C<sub>15</sub>H<sub>15</sub>Cl<sub>2</sub>N<sub>5</sub>OPd [P-1] was studied in r²SCAN+rVV10, where its formation energy equals -0.11 eV per atom. the calcium aluminum tungsten oxide Ca<sub>4</sub>Al<sub>6</sub>WO<sub>16</sub> [I-4] was studied in r²SCAN shifted to the HSE06 gap, where its refractive index at long wavelengths equals 1.63, its electronic permittivity equals 2.64, its refractive index at 589 nm equals 1.64, its birefringence at long wavelengths equals 0.001, its birefringence at 589 nm equals 0.001 and its Abbe number equals 50. Fe<sub>4</sub>OF<sub>6</sub> [P4<sub>2</sub>/nmc] was studied in r²SCAN+U, where its formation energy equals -2.27 eV per atom. Within r²SCAN, the silver mercury plutonium oxide AgHgPuO<sub>5</sub> [C2/c] is found to have an electron density of states mass of 4.6 m_e, an effective density of conduction states at 300 K of 2.5e+20 per cm³, a distance to the next conduction band of its spin of 0.00 eV, a hole mass of 4.0 m_e, a hole density of states mass of 6.3 m_e and an effective density of valence states at 300 K of 3.9e+20 per cm³.